Relaxed structures from a DFT study of interstitial O near the interface of SiO2 on the polar faces of Al0.25Ga0.75N

They can include metastable forms and reference structures, such as a clean host or a free molecule. Learned potentials proposed many of the starting structures, and made any amorphous part.

A periodic cell (Al40Ga118H12N150O147Si66, charge -2), relaxed in HSE06:
533
Lattice="11.0371 11.4701 0 -11.9201 11.4701 0 0.8757 -0.6175 24.9292" pbc="T T T"
N 2.32 8.834 0.351
N -2.977 7.186 0.52
N -9.162 8.848 0.45
N -3.433 18.666 0.468
N 3.343 5.764 0.638
Ga 4.255 9.3 0.648
N -6.835 11.076 0.607
N -2.06 4.166 0.678
N 0.19 6.458 0.686
N -6.044 7.942 0.707
N -2.501 15.646 0.687
N 5.809 16.347 0.745
N -5.663 16.366 0.734
N 2.871 17.193 0.73
N -0.262 17.923 0.719
N 1.064 3.414 0.842
N 7.774 10.382 0.78
N 6.788 13.37 0.836
N -1.155 21.045 0.843
N -1.082 1.156 0.93
N -0.696 9.567 0.852
N -3.666 10.344 0.869
N -10.018 11.9 0.876
N 1.455 11.884 0.851
N -1.519 12.615 0.924
N -4.673 13.385 0.878
N 3.686 14.158 0.921
N 0.61 14.869 0.863
N -7.76 14.181 0.951
Ga 1.972 7.05 1.231
Ga -1.156 7.716 1.244
Ga -7.369 9.312 1.232
Ga -1.622 19.191 1.231
Ga -0.302 4.714 1.333
Ga -3.441 5.401 1.259
Ga -4.241 8.53 1.329
Ga 7.23 8.556 1.334
Al -10.414 10.077 1.287
Al 1.102 10.06 1.266
N 4.562 11.013 1.333
Ga -8.154 12.338 1.329
Ga -3.884 16.901 1.257
Ga 1.499 18.511 1.278
Ga -2.461 2.401 1.402
Ga 2.825 4.018 1.395
Al 5.043 6.188 1.394
N 5.413 7.989 1.393
Al 9.487 10.875 1.416
Ga -5.104 11.57 1.371
Ga 6.358 11.566 1.386
Ga 3.262 12.347 1.41
Ga -2.881 13.875 1.408
Ga 2.367 15.449 1.435
Ga -0.748 16.175 1.353
Al 4.6 17.64 1.382
Al 0.616 1.678 1.465
Al -1.956 10.867 1.45
Al 0.177 13.123 1.464
Ga 5.463 14.622 1.502
Ga -5.986 14.657 1.513
N -3.419 5.458 3.245
N 1.993 7.007 3.221
N -1.178 7.725 3.219
N -7.344 9.238 3.228
N -10.343 9.995 3.199
N 1.115 9.992 3.183
N -3.86 16.927 3.243
N -1.596 19.192 3.208
N 0.655 1.66 3.324
N -2.472 2.431 3.343
N 2.823 4.005 3.337
N -0.284 4.704 3.276
N 5.011 6.103 3.305
N -6.442 6.228 3.281
N -4.292 8.493 3.27
N 7.303 8.53 3.289
N -2.009 10.804 3.319
N 9.492 10.815 3.292
N -5.119 11.559 3.314
N 6.449 11.607 3.34
N -8.166 12.337 3.293
N 0.198 13.119 3.325
N -0.724 16.165 3.293
N 1.565 18.499 3.257
N 3.23 12.425 3.366
N -2.92 13.881 3.35
N -5.978 14.661 3.419
N 5.485 14.685 3.411
N 2.386 15.495 3.365
Al 5.46 7.975 3.478
Ga 4.596 11.054 3.572
N 4.103 9.224 3.765
Ga -1.129 1.137 3.921
Ga 1.059 3.454 3.941
Ga -2.053 4.224 3.927
Al -5.131 4.98 3.923
Al 3.288 5.748 3.922
Ga 0.198 6.486 3.878
Ga -2.935 7.227 3.902
Al -6.027 7.996 3.87
Al 2.341 8.742 3.895
Al -9.066 8.771 3.884
Ga -0.671 9.508 3.87
Ga -3.789 10.281 3.926
Ga -6.88 11.032 3.926
Ga -9.945 11.812 3.873
Ga 1.514 11.801 3.918
Ga -1.571 12.604 3.94
Ga -7.776 14.147 3.944
Ga -2.506 15.689 3.928
Al -5.574 16.434 3.942
Al 2.849 17.235 3.913
Ga -0.241 17.957 3.873
Ga -3.361 18.701 3.909
Ga -1.112 20.981 3.851
Ga 7.715 10.294 3.952
Ga -4.68 13.344 3.975
Ga 6.805 13.367 3.991
Ga 3.698 14.163 3.995
Ga 0.616 14.908 3.95
Al 4.206 9.264 5.685
N -5.117 4.982 5.819
N 3.248 5.759 5.822
N -6.03 8.033 5.78
N 5.523 7.963 5.761
N 2.355 8.717 5.83
N -0.681 9.515 5.819
N -9.948 11.821 5.817
N -5.544 16.417 5.829
N 2.828 17.236 5.814
N -0.207 17.919 5.847
N 1.999 20.217 5.81
N -1.104 20.989 5.805
N 1.027 3.456 5.875
N -1.997 4.229 5.874
N 0.216 6.451 5.856
N -2.921 7.251 5.855
N -3.824 10.31 5.881
N 7.679 10.321 5.896
N -6.851 11.015 5.889
N 4.649 11.061 5.89
N 1.51 11.801 5.851
N -1.57 12.583 5.873
N 9.915 12.595 5.862
N -4.694 13.303 5.909
N 6.793 13.341 5.918
N -7.78 14.129 5.887
N 3.705 14.146 5.922
N 0.589 14.91 5.881
N -2.44 15.679 5.874
N -3.329 18.7 5.853
Al -7.301 9.26 6.45
Ga 9.47 10.789 6.449
Al -0.7 16.164 6.448
Al 1.525 18.458 6.42
Ga -1.57 19.211 6.447
Ga 0.653 21.513 6.442
Ga 0.654 1.637 6.462
Ga 2.809 3.974 6.468
Al -0.259 4.707 6.467
Ga -3.363 5.468 6.522
Ga -6.431 6.252 6.5
Ga 5.054 6.262 6.461
Al 1.959 6.991 6.451
Ga -1.135 7.746 6.472
Ga -4.268 8.509 6.499
Ga 7.21 8.498 6.452
Ga 1.088 10.024 6.489
Ga -2.012 10.781 6.457
Al -5.122 11.557 6.486
Al 6.346 11.563 6.453
Ga -8.192 12.322 6.476
Ga 3.305 12.29 6.453
Ga 0.211 13.087 6.489
Ga -2.905 13.867 6.459
Ga 8.575 13.883 6.456
Ga -5.99 14.655 6.489
Ga 5.49 14.665 6.503
Ga 2.369 15.437 6.465
Ga -3.804 16.934 6.518
N -0.697 16.132 8.333
N 1.534 18.437 8.324
N 0.698 1.591 8.407
N 2.839 3.927 8.406
N -0.253 4.677 8.359
N 1.968 6.969 8.353
N -1.159 7.767 8.423
N 7.234 8.475 8.423
N -7.259 9.233 8.364
N -10.359 10.105 8.409
N 1.097 10.089 8.447
N -2.005 10.763 8.393
N 9.495 10.777 8.393
N -5.127 11.571 8.382
N 6.393 11.602 8.359
N -8.215 12.359 8.433
N 3.249 12.369 8.424
N 0.243 13.041 8.431
N -2.908 13.848 8.378
N 8.581 13.877 8.373
N -6.019 14.681 8.444
N 2.398 15.401 8.397
N -1.577 19.233 8.393
N -3.407 5.445 8.477
N 5.105 6.201 8.464
N -6.378 6.25 8.494
N -4.308 8.48 8.463
N 5.462 14.704 8.456
N -3.84 16.908 8.475
N 4.24 9.227 8.902
Ga 9.915 12.6 8.936
Al 3.703 14.147 8.932
Al -7.773 14.152 8.936
Ga -0.273 17.922 8.93
Ga 1.982 20.237 8.908
Ga -2.021 4.175 9.035
Ga 3.319 5.701 9.043
Ga 0.17 6.47 8.979
Ga 2.388 8.759 8.967
Ga -3.784 10.279 9
Ga 7.689 10.279 8.967
Ga -6.886 11.045 9.02
Ga 4.628 11.11 8.956
Al -9.929 11.851 9.049
Ga -1.574 12.567 8.978
Ga -4.678 13.372 9.017
Ga 6.816 13.388 9.025
Ga 0.628 14.853 9.037
Ga -2.464 15.628 9.01
Ga 2.878 17.156 9.027
Ga -1.082 20.997 9.033
Ga 1.068 3.394 9.061
Ga -2.925 7.241 9.108
Al 5.564 7.925 9.079
Ga -0.661 9.537 9.109
Al 1.554 11.826 9.08
Al -5.562 16.405 9.125
Al 5.914 16.424 9.142
Ga -3.337 18.707 9.093
Al -6.017 8.007 9.15
N 9.896 12.615 10.838
N -7.806 14.198 10.77
N 3.671 14.192 10.768
N 1.955 20.163 10.845
N 0.216 6.498 10.905
Al 4.205 9.264 10.9
N -3.759 10.288 10.919
N 7.742 10.291 10.904
N -1.591 12.583 10.882
N -2.445 15.563 10.919
N -0.231 17.941 10.855
N 1.014 3.296 11.02
N -2.007 4.11 10.951
N 3.247 5.733 11.025
N -2.917 7.239 11.047
N 5.549 7.958 11.049
N 2.412 8.711 10.989
N -6.924 11.023 11.008
N 4.622 11.091 10.991
N 1.579 11.843 11.026
N -9.902 11.865 11.013
N -4.64 13.374 10.967
N 6.859 13.399 10.976
N 0.587 14.776 10.978
N 2.805 17.195 11.007
N -3.295 18.701 11.039
N -1.034 21.035 11.031
N -6.104 8.076 11.148
N -0.624 9.576 11.084
N -5.565 16.378 11.097
N 5.898 16.404 11.104
Al 1.482 18.423 11.155
Al 1.937 6.983 11.277
Ga 9.502 10.834 11.341
Ga -0.244 4.686 11.549
Ga -2.011 10.821 11.527
Ga -5.099 11.575 11.506
Ga 6.407 11.593 11.542
Ga 3.39 12.45 11.487
Ga -8.087 12.477 11.505
Al -2.871 13.833 11.543
Ga -0.683 16.13 11.512
Al 0.555 1.512 11.6
Ga 2.785 3.902 11.643
Al -7.501 9.334 11.647
Ga -10.266 10.053 11.564
Al 0.147 13.004 11.559
Al 8.614 13.836 11.567
Ga -6.071 14.543 11.559
Ga 5.402 14.544 11.563
Ga 2.345 15.354 11.636
Ga -3.72 16.868 11.633
Ga -3.294 5.408 11.662
Ga -1.114 7.753 11.748
Ga -4.227 8.54 11.684
Ga 7.308 8.527 11.686
Ga -1.52 19.198 11.724
Ga 5.03 6.22 11.799
Ga 1.193 10.042 11.761
Ga 4.558 17.682 11.809
O -6.882 13.435 13.021
O 4.623 13.482 13.024
O 0.142 0.747 13.145
O -8.768 9.718 13.112
H 2.832 3.795 13.168
O -0.208 12.491 13.187
O 8.893 13.516 13.245
O -2.63 13.609 13.243
H 2.385 15.296 13.163
H -1.267 19.341 13.236
O -0.12 5.154 13.294
H -0.998 7.833 13.275
O -4.983 11.411 13.28
O 6.535 11.427 13.308
O -0.537 16.584 13.257
O -2.813 5.247 13.394
O -3.227 16.698 13.359
O -3.952 8.934 13.456
O 7.529 8.916 13.452
O 1.694 9.768 13.498
O 4.953 6.103 13.632
O 4.508 17.518 13.645
O -2.39 11.054 13.721
Si -1.629 12.57 13.944
Si -3.969 10.431 14.024
Si 9.808 12.441 14.02
Si 7.421 10.376 14.119
O 8.982 11.007 14.124
Si -1.43 5.251 14.208
Si -1.845 16.681 14.171
O 3.187 7.774 14.53
Si -6.76 13.742 14.626
Si 4.717 13.748 14.631
Si -8.46 9.261 14.688
Si 2.647 9.303 14.692
O 3.979 10.243 14.731
O -5.57 14.866 14.742
O 2.801 19.146 14.673
O 5.878 14.9 14.788
Si 4.063 6.459 14.924
O -7.059 10.001 14.921
Si 3.668 17.806 14.987
O -8.215 14.231 15.137
O 3.239 14.179 15.141
O -1.843 18.002 15.144
O -1.355 4.015 15.242
O 2.955 5.29 15.218
O -1.448 6.557 15.207
O -1.785 15.465 15.229
O 2.526 16.682 15.279
O -0.781 1.479 15.488
O 6.582 10.289 15.529
O -4.547 10.517 15.548
O -6.378 12.477 15.545
O 5.118 12.485 15.532
O -1.327 12.924 15.493
O 1.134 3.301 15.68
Si 5.078 10.883 15.739
O 0.675 14.701 15.737
Si 2.667 3.81 15.8
O -9.565 9.562 15.832
Si -6.102 10.918 15.841
O -4.216 17.065 15.835
O -3.788 5.587 15.917
Si 2.213 15.199 15.85
Si -0.421 2.974 16.008
Si -0.894 14.41 16.025
Si -4.858 15.563 16.028
O 1.873 9.379 16.103
Si 6.63 15.539 16.074
Si -3.012 18.124 16.231
Si -2.593 6.653 16.322
O 4.947 6.663 16.322
O -6.473 6.546 16.367
O 8.617 8.253 16.443
O -2.93 8.238 16.592
O -0.988 21.077 16.573
O -0.654 9.616 16.716
O -3.862 14.5 16.732
O 7.664 14.479 16.711
O -6.077 15.797 17.071
Si 0.519 20.844 17.145
Si 9.47 9.378 17.246
O 4.543 10.571 17.236
O 5.453 15.709 17.18
Si 0.841 9.335 17.311
O -6.568 10.568 17.342
O 2.939 3.832 17.371
Si -2.101 9.375 17.412
O 2.512 15.217 17.42
O 8.608 10.735 17.477
O -0.893 3.04 17.576
Si 5.51 5.814 17.617
O -1.374 14.51 17.583
O -2.965 10.725 17.683
Si 5.102 17.199 17.696
O -2.52 17.635 17.695
O -2.07 6.147 17.771
O 0.634 19.388 17.899
Si -2.454 2.937 18.049
O 0.904 7.889 18.072
Si -2.933 14.437 18.067
O -10.114 10.526 18.232
O 6.858 6.298 18.434
O 1.26 10.52 18.352
O -4.61 6.238 18.532
O 4.339 5.647 18.715
Si 3.095 4.607 18.752
Si 4.78 10.985 18.777
Si 7.932 11.452 18.783
O 8.335 13.004 18.794
Si 2.647 16.036 18.783
O 3.903 17.064 18.76
O -2.067 20.391 18.757
Si -3.099 5.73 18.95
O -1.687 8.926 18.916
Si -6.604 11.013 18.892
O 6.357 11.272 18.878
O -3.135 13.063 18.874
Si -3.562 17.258 18.877
O 1.778 5.498 19.043
Si -3.527 11.512 19.003
O -3.422 15.645 19.044
O 1.34 16.976 18.986
O -2.942 4.115 19.067
O -7.498 12.357 19.056
O 3.988 12.362 19.124
O -5.096 11.402 19.236
Si 0.905 18.51 19.266
Si 1.305 7.006 19.375
O 4.324 9.709 19.698
O 3.359 3.402 19.785
O -7.132 9.747 19.774
Si -10.32 11.075 19.758
Si 1.141 11.091 19.864
O 2.904 14.867 19.86
O 2.072 1.134 19.995
O 2.14 19.233 20.013
O 2.543 7.76 20.084
Si 9.868 9.84 20.094
O 8.511 10.714 20.121
O 11.079 10.905 20.131
O 1.608 12.624 20.051
Si -8.368 13.298 20.063
Si 3.103 13.287 20.139
O -3.06 17.966 20.228
O -0.396 18.376 20.243
O -2.625 6.438 20.317
Si -1.611 9.841 20.259
O -2.894 10.802 20.317
O -0.377 10.873 20.338
O 0.041 6.812 20.376
Si -8.283 9.083 20.709
Si 3.203 9.094 20.698
O -9.468 10.182 20.797
O 2.071 10.229 20.856
Si -1.8 18.602 21.017
Si -1.364 7.088 21.102
O -1.96 20.203 21.244
O -1.526 8.68 21.356
O -7.568 13.326 21.461
O 6.449 8.184 21.586
O 3.86 13.279 21.563
O 5.459 11.24 21.709
O -6.121 11.209 22.109
O -7.861 8.657 22.222
O 3.645 8.729 22.231
Ga 6.442 9.893 22.315
Si 4.884 12.486 22.535
O -1.89 17.945 22.519
O -1.422 6.445 22.609
Si -6.66 12.633 22.584
Si 6.122 7.405 22.959
O 5.389 4.197 23.169
O 1.556 7.301 23.169
O -5.343 8.646 23.189
O 7.762 10.744 23.23
O 0.007 4.288 23.278
O 2.799 4.734 23.306
O 4.724 6.627 23.28
O 6.02 13.337 23.313
O 4.927 15.636 23.256
O -0.444 15.812 23.28
O 1.121 18.8 23.267
O -1.244 1.918 23.375
O -2.706 4.054 23.376
O -4.07 6.273 23.428
O 7.327 6.34 23.392
O -5.468 13.418 23.353
O -1.639 13.423 23.381
O -3.128 15.599 23.39
O 2.338 16.184 23.354
O 1.575 0.883 23.504
O 8.72 8.336 23.536
Si 2.664 8.388 23.519
O 1.208 12.364 23.508
O 4.261 18.072 23.547
O -2.742 8.357 23.62
Ga -5.441 10.386 23.553
O -1.125 10.386 23.626
O 10.349 10.363 23.64
O -3.7 10.92 23.596
Si 2.27 19.861 23.563
Ga 1.223 5.568 23.662
Si -2.532 6.773 23.731
O 1.927 9.843 23.67
O -9.437 9.882 23.686
O 3.848 11.822 23.667
O -7.775 12.151 23.733
Ga 6.583 15.114 23.721
Ga -4.892 15.197 23.737
Ga 0.781 17.056 23.702
Si -3.012 18.222 23.669
Si -1.259 3.462 23.792
Si 4.266 5.129 23.761
Si -1.69 14.966 23.803
Ga -0.166 0.6 23.89
Si -5.32 7.245 23.864
O 5.943 8.76 23.888
Ga -0.559 12.088 23.877
Si 3.791 16.54 23.862
Si -2.586 9.887 24.034
Si 8.862 9.86 23.953
Si 2.341 11.367 24.023
Si -9.175 11.432 24.051
H 1.958 2.768 24.749
H 7.595 12.73 24.743
H 0.121 9.051 24.764
H -3.838 12.73 24.784
H 4.653 13.54 24.836
H 1.52 14.226 24.769
H -0.33 20.52 24.753
H -6.78 13.585 24.869
